First-principles data

hydroxylated (101) face of α-cristobalite SiO2 with 4.9 OH nm⁻² present as single silanols, band of the O-H stretch of weakly hydrogen-bonded OH bonded to Si (3 modes per cell) at the reacting site before the step O-HfBr3* + H2O → O-HfBr2(OH)* + HBr (earlier: HfBr4 binds at O-H and loses Br as HBr), 1.6 nm² cell by PBEsol (remark: not checked against measurements; rough, from few k-points) → sum of the two in-plane components of the infrared intensity per cell 1200 km/mol